crystal & symmetry & system & functional & remark & result \\
\hline
zinc-blende InAs & F-43m & interstitial Ar & HSE06 hybrid DFT & a lower state may be missing; this method missed its lab check & only stable charge 0.00 e \\
cubic diamond (C) & - & Cu on a lattice site, charge +1, spin 1, about C3v symmetry, nucleus: C with 3 C at 1.50 Å and 1 Cu at 1.82 Å, 1.82 Å from the atom with the most spin & HSE06 hybrid DFT & - & isotropic ¹³C hyperfine coupling a -3.86 MHz; axial ¹³C hyperfine coupling b (A∥ = a + 2b) -3.08 MHz; net spin on the atom (in its Voronoi cell) -0.045 electrons; net s spin on the atom (in its PAW sphere) -0.002 electrons; net p spin on the atom (in its PAW sphere) -0.034 electrons \\
bare Cu(111) slab & - & reaction HfCp(NMe2)3 → C11H22HfN3* + H* (by C-H scission; HfCp(NMe2)3 = (cyclopentadienyl)tris(dimethylamido)hafnium) at a full inhibitor layer of hexafluoroacetylacetone (enol) (bound by Hhfac → C5HO2F6* + ½ H2; 2.7 per nm²), 1.48 nm² cell, gas at 10 Pa & transition-state theory on rev-vdW-DF2//r²SCAN+rVV10 & not checked against measurements; an unconfirmed saddle; the inhibitors move aside, over an unknown barrier; with estimated vibrations & Arrhenius activation energy of the reaction from the adsorbed state (250 °C) 1.33 eV; log10 of the rate constant of the reaction from the adsorbed state in s⁻¹ (250 °C) -0.1; log10 of the reaction probability per collision (250 °C) -15.2 \\
BaIrP & P213 & r2SCAN structure & GGA-PBEsol & - & product ρλ of resistivity and mean free path (constant mean free path) 38.1 ×10⁻¹⁶ Ω m² \\
amorphous mixed oxide of indium, gallium and zinc in the atomic proportions 4:2:3 & - & O atom (bonded to 3 In; 2.60 Å from the defect) at an O vacancy holding two H (charge 0; as two H on metals; the missing O was bonded to 3 In; nearest metals In at 2.0 Å, In at 2.2 Å, In at 2.3 Å, Ga at 3.0 Å and Zn at 3.1 Å) & HSE06 on r²SCAN geometries & such values missed their lab check; a learned potential made the glass & quadrupole coupling C_Q of ¹⁷O 5.71 MHz \\
bare NiAl(110) & - & surface Al atom (bonded to 6 Ni and 3 Al, and to O of the adsorbate; 0.1 Å above the adsorbate-free surface's top heavy atom) beside reacted W(CO)6 (split into C5O5W (on Al and Ni) and CO (on Ni)), coverage 1.08 per nm² & r²SCAN ΔSCF on r²SCAN+rVV10 geometries & its lab check passed, but had no case like this; other products may be lower & core-level Al 2p3/2 binding-energy shift (relative to the substrate's own line) 0.52 eV; initial-state part of the Al 2p3/2 shift (relative to the substrate's own line) 0.58 eV; final-state (screening) part of the Al 2p3/2 shift (relative to the substrate's own line) -0.06 eV \\
Ga-Zn-O in the amorphous phase (Ga:Zn at. ratio 1:2) & - & Zn atom (bonded to 4 O at 1.95 to 2.02 Å), defect-free, quenched sample 2 & r2SCAN meta-GGA & such values missed their lab check; a learned potential made the glass & quadrupole coupling C_Q of ⁶⁷Zn 7.0 MHz; field-gradient asymmetry η 0.67 \\
α-cristobalite SiO2(101) surface with 4.9 single silanol groups per nm² & - & N atom (in C10H29N4Ta; bonded to C and Ta) of reacted Ta(NtBu)(NMe2)3 (turned into C10H29N4Ta (with H2 from the slab, on O)), coverage 0.61 per nm² & PBEsol ΔSCF on r²SCAN+rVV10 geometries & not checked against measurements; other products may be lower & core-level N 1s binding-energy shift (relative to N bonded to C and Ta in gaseous Ta(NtBu)(NMe2)3) 1.08 eV \\
aqueous conversion of [Al(C6H13NO4)(OH)(H2O)4]²⁺ (octahedral, singlet, ligand bound by 1 carboxyl O, protonated at alcohol O ×2 and amine N) to [Al(C6H12NO4)(H2O)3]²⁺ (octahedral, singlet, ligand bound by 1 alcohol OH, 1 amine N and 1 carboxyl O, protonated at alcohol O and coordinated alcohol O) & - & balanced by liquid water; ligand, in any protonation state: bicinate & LC-ωPBE-D3(BJ)/SMD//B3LYP-D4 with no outer waters & not checked against measurements & standard Gibbs energy change at 25 °C -10.6 kJ/mol \\
the gas-phase reaction CdH2 → CdH + H & - & - & CCSD(T)//PBE0-D3(BJ) & - & bond dissociation enthalpy at 298 K 303.3 kJ/mol \\
gas-phase oxidative addition of SiH2Cl2 to W(CO)5 to form WH(SiHCl2)(CO)5 & - & - & transition-state theory with Eckart tunneling on ωB97M-V//ωB97X-D3(BJ) & this method missed its lab check on rates; overstated, as the saddle lies below the reactants; may be far slower at low pressure & log10 of the rate constant in cm³ molecule⁻¹ s⁻¹ (100 °C, high-pressure limit) -11.6; log10 of the rate constant in cm³ molecule⁻¹ s⁻¹ (200 °C, high-pressure limit) -12.3; log10 of the rate constant in cm³ molecule⁻¹ s⁻¹ (300 °C, high-pressure limit) -12.8; log10 of the rate constant in cm³ molecule⁻¹ s⁻¹ (400 °C, high-pressure limit) -13.1 \\
a-Al2O3 slab with 7.2 surface OH per nm² & - & reaction O-H* + BuCCH → O-(BuCCH·H)* (BuCCH = 1-hexyne), 1.11 nm² cell & rev-vdW-DF2//r²SCAN+rVV10 & r2SCAN+rVV10 missed its lab check on barriers; includes a surface proton's move; one patch of a glass that a learned potential made; other bonds change too; the slab has a lower form & activation barrier (from the adsorbed state) 1.33 eV \\
Si(100)-(2×1), with one Cl on each dimer atom & - & C atom (in C2H4O; bonded to 3 H and C) of reacted MeCHO (inserted into a surface Si-Si bond), coverage 0.85 per nm² & PBEsol ΔSCF on r²SCAN+rVV10 geometries & not checked against measurements; other products may be lower & core-level C 1s binding-energy shift (relative to C bonded to 3 H and C in gaseous MeCHO) -1.63 eV \\
boron–sulfur neutral-atom pair in isolation & - & lowest electronic state found, the interaction energy over the bare nuclei's repulsion & scalar-relativistic r²SCAN & not checked against measurements & screening function (0.7 Å apart) 0.0554; screening function (0.8 Å apart) 0.0406; screening function (0.9 Å apart) 0.0276; screening function (1 Å apart) 0.0165; screening function (1.1 Å apart) 0.00784; screening function (1.2 Å apart) 0.00149 \\
Pd2Al3 & P-3m1 & hop of a host Pd atom into an adjacent Pd vacancy, 4.3 Å jump with fractional vector 0.33, 0.67, 0.69 & r²SCAN + a wind-force scattering model & this method missed its lab check; its sign is often wrong in transition metals; the jump passes through an intermediate minimum & electron-wind coefficient K, the wind's effective charge times the resistivity (negative if pushed along the electron flow) (current along the jump) -244 μΩ cm; electron-wind coefficient K, the wind's effective charge times the resistivity (negative if pushed along the electron flow) (current along c) -200 μΩ cm; electron-wind coefficient K, the wind's effective charge times the resistivity (negative if pushed along the electron flow) (current across c) -336 μΩ cm \\
amorphous In-Ga oxide (In:Ga = 1:2) & - & O atom (bonded to 3 Ga; 3.72 Å from the defect) at an O vacancy holding two H (charge 0; as two H on metals; the missing O was bonded to 1 In and 2 Ga; nearest metals Ga at 1.9 Å, In at 2.4 Å, In at 3.1 Å, Ga at 3.3 Å and Ga at 3.4 Å) & r2SCAN meta-GGA & such values missed their lab check; a learned potential made the glass; includes a lasting rearrangement of the glass & quadrupole coupling C_Q of ¹⁷O 4.42 MHz; field-gradient asymmetry η 0.83 \\